DFT results

GGA-PBEsol predicts that CdTe (cadmium telluride) [R3m, rhombohedral] has a C33 of 69.54 GPa, a C44 of 11.76 GPa, a νH of 0.349, a polycrystalline P-wave velocity of 3.200 km s⁻¹, a S-wave velocity of the polycrystalline material of 1.543 km s⁻¹ and an elastic-constant Debye temperature TD of 159.1 K. In the lab, CdTe (F-43m) shows a longitudinal speed of sound of 3.08 km/s and a Debye temperature of 162 K. In the lab, CdTe (zincblende, F-43m) shows a Poisson's ratio of 0.41 and a transverse speed of sound of 1.7 km/s (300 K).